| compound | symmetry | functional | remark | ΔEf [eV per atom] |
|---|---|---|---|---|
| V6PbBa2O18 | #21 | vdW-DF2 | doubtful: it includes the strain energy of another functional's geometry | -2.79 |
| Zn2Cd3SeSTe3 | #8 | r²SCAN | - | -0.63 |
| Lu4C3 | #220 | SevenNet-l3i5 (machine-learned potential) | - | -0.39 |
| AlInSc2N4 | #166 | PET-OMat-S+D3(BJ) (machine-learned potential) | - | -1.30 |
| PbIn2HgCl4 | #12 | SOGGA | - | -0.77 |
| PdKCsGe2 | #187 | MS2 | - | 0.01 |
| Li2InAlSe3S | Cm | r²SCAN | - | -1.19 |
| Ta2MoSe4Te2 | P3m1 | r²SCAN+rVV10 | - | -0.71 |
| ScInAl2N4 | P2/m | MS2 | - | -1.05 |
| Nb3Ti3C4Si2 | #156 | r²SCAN | - | -0.82 |
| Li2PdO3 | C2/m | SOGGA11 | doubtful: it includes the strain energy of another functional's geometry | -1.06 |
| ordered MoSn1.5Si0.5 | #42 | r²SCAN | - | 0.12 |
| IrCsS2 | #166 | LDA | doubtful: it includes the strain energy of another functional's geometry | -0.51 |
| Zr2BiNaO6 | #146 | r²SCAN | doubtful: two programs disagree under PBEsol | -2.82 |
| AlZn3Ba | #107 | r²SCAN+rVV10 | - | -0.20 |
| BiLaRb2TeS3 | #6 | LDA | - | -1.33 |